Computed values

Compound & Space group & System & Theory & Remark & Result \\
\hline
Co1 Nb1 Si2 & P4/nmm & - & HSE06 & - & density of states N(E) averaged over approximately E$_F$ ± 0.2 eV 0.289 states/eV per atom; modulus of rigidity (Hill average) 141.4 GPa; VRH-averaged elastic modulus E 342.1 GPa; second-order elastic constant C$_{11}$ 360.5 GPa; second-order elastic constant C$_{12}$ 146.6 GPa; second-order elastic constant C$_{13}$ 114.5 GPa \\
Fe1 La2 O6 Zn1 & R-3 & at 5 GPa & PBEsol+SOC & - & density of states N(E) averaged over approximately E$_F$ ± 0.2 eV 0.551 states/eV per atom; maximum atom-resolved spin moment 1.680 Bohr magnetons; largest magnitude of the atomic orbital moment μ$_L$ 0.064 Bohr magnetons \\
RuSn2 & I4/mcm & +1.6% biaxial strain in the (100) plane, other dimensions held & PBEsol & - & density of states N(E) averaged over approximately E$_F$ ± 0.2 eV 0.670 states/eV per atom; strain energy 9.304 meV/atom; avg. in-plane stress (+ = tension) 4.620 GPa \\
Sc3 Se1 Te2 & Immm & - & HISS+SOC & - & density of states N(E) averaged over approximately E$_F$ ± 0.2 eV 0.440 states/eV per atom \\
Ge3C & R3m & -2.25% uniaxial strain along [11-20], other dimensions held & PBEsol & doubtful: the average over energy may be far from the value at the Fermi level itself, and can even change the other way & density of states N(E) averaged over approximately E$_F$ ± 0.2 eV 0.187 states/eV per atom \\
BaPbO$_3$ (barium metaplumbate) & R3m & - & HSE06 & - & density of states N(E) averaged over approximately E$_F$ ± 0.2 eV 0.084 states/eV per atom \\
Heusler MnCo2Sb & Fm-3m & - & HSE06 & - & density of states N(E) averaged over approximately E$_F$ ± 0.2 eV 0.214 states/eV per atom; spin polarization near the Fermi level 36.99 %; maximum atom-resolved spin moment 3.879 Bohr magnetons \\
TiTa2Mo6 & P-31m & - & r2SCAN & - & density of states N(E) averaged over approximately E$_F$ ± 0.2 eV 0.637 states/eV per atom \\
Ge1 Mg1 Pd1 Pt1 & Pmmm & - & SCAN & - & density of states N(E) averaged over approximately E$_F$ ± 0.2 eV 0.423 states/eV per atom; average Fermi velocity 6.508 10⁵ m/s \\
ordered CuS$_{0.25}$Se$_{0.25}$Te$_{0.5}$ & P3m1 & - & rMGGAC & - & density of states N(E) averaged over approximately E$_F$ ± 0.2 eV 0.734 states/eV per atom \\
CoInSi & P21/m & +1% biaxial strain in the (010) plane & PBEsol & - & density of states N(E) averaged over approximately E$_F$ ± 0.2 eV 0.540 states/eV per atom; strain energy 2.094 meV/atom; avg. in-plane stress (+ = tension) 2.171 GPa \\
Au3Ag & Pmm2 & - & r2SCAN+rVV10+SOC & - & density of states N(E) averaged over approximately E$_F$ ± 0.2 eV 0.302 states/eV per atom; average Fermi velocity 11.23 10⁵ m/s \\
La4 Se3 Sn1 & I4/mmm & +1.6% uniaxial strain along [100] & optB88-vdW & - & density of states N(E) averaged over approximately E$_F$ ± 0.2 eV 0.500 states/eV per atom \\
rutile ruthenium dioxide & - & +1.8% shear strain between [110] and [001] & PBEsol & doubtful: the average over energy may be far from the value at the Fermi level itself, and can even change the other way & density of states N(E) averaged over approximately E$_F$ ± 0.2 eV 0.586 states/eV per atom \\
Heusler TiCu$_2$In & - & - & LDA & - & density of states N(E) averaged over approximately E$_F$ ± 0.2 eV 0.460 states/eV per atom; average Fermi velocity 4.589 10⁵ m/s \\
TiZn2Si & P4/mmm & -2% biaxial strain in the (001) plane & r2SCAN & - & density of states N(E) averaged over approximately E$_F$ ± 0.2 eV 0.294 states/eV per atom; average Fermi velocity 6.416 10⁵ m/s; strain energy 10.47 meV/atom; avg. in-plane stress (+ = tension) -6.173 GPa \\
HfPd2Mg & P63/mmc & - & LAK & - & density of states N(E) averaged over approximately E$_F$ ± 0.2 eV 0.563 states/eV per atom \\
Al2 Fe1 Ir2 Pd1 Ti2 & P-4m2 & +1% biaxial strain in the (001) plane & PBEsol & - & density of states N(E) averaged over approximately E$_F$ ± 0.2 eV 0.499 states/eV per atom; spin polarization near the Fermi level 37.30 %; maximum atom-resolved spin moment 0.737 Bohr magnetons; strain energy 1.476 meV/atom; avg. in-plane stress (+ = tension) 1.032 GPa \\
O4 Pb1 Pt1 & Cmmm & on the lattice of SnPtO4 & r2SCAN+rVV10 & - & density of states N(E) averaged over approximately E$_F$ ± 0.2 eV 0.101 states/eV per atom \\
Ga1 Mo1 Ti2 & P4/mmm & on the lattice of Ti2MoAl & LDA & - & density of states N(E) averaged over approximately E$_F$ ± 0.2 eV 0.672 states/eV per atom; average Fermi velocity 3.545 10⁵ m/s \\
WMo5 & C2/m & - & LDA (VWN) & - & density of states N(E) averaged over approximately E$_F$ ± 0.2 eV 0.601 states/eV per atom \\
Sb1 Ta1 Y1 & P4/nmm & - & r2SCAN+SOC & - & density of states N(E) averaged over approximately E$_F$ ± 0.2 eV 0.497 states/eV per atom \\
Al3 Cu1 Pt1 Ti1 & Pmm2 & - & vdW-DF-cx & - & density of states N(E) averaged over approximately E$_F$ ± 0.2 eV 0.508 states/eV per atom \\
Co3PtN & Pm-3m & -1% biaxial strain in the (001) plane & vdW-DF-cx & - & density of states N(E) averaged over approximately E$_F$ ± 0.2 eV 1.098 states/eV per atom; spin polarization near the Fermi level -62.07 %; maximum atom-resolved spin moment 1.511 Bohr magnetons \\